Computed values

According to EAM (force field), NiCo3Fe4 in P4/mmm (P4/mmm atomic arrangement with 50% mixed pairs) has a total energy with respect to the Im-3m-ordered phase of 0.153 meV/atom. At the DFT (LDA) level, ordered Cs0.25Rb0.75Au in P4/mmm (P4/mmm atomic arrangement with 33% mixed pairs) shows a total energy with respect to the Im-3m-ordered phase of -4.425 meV/atom.